First-principles data

[rev-vdW-DF2] K2Sn2Se3 in P213: D_calc = 4.24 g/cm³, energy relative to competing phases = -19 meV atom⁻¹
[r2SCAN+rVV10] Zn2PdIrS5 in #1: D_calc = 5.94 g/cm³, energy relative to competing phases = 127 meV atom⁻¹, cohesive energy = 4.01 eV per atom
[r2SCAN meta-GGA] AlGe2N3 in #187: D_calc = 3.74 g/cm³, energy relative to competing phases = 346 meV atom⁻¹, cohesive energy = 4.58 eV per atom
[r2SCAN+U] Mn3VO4 in Cmmm: D_calc = 5.41 g/cm³, energy relative to competing phases = 35 meV atom⁻¹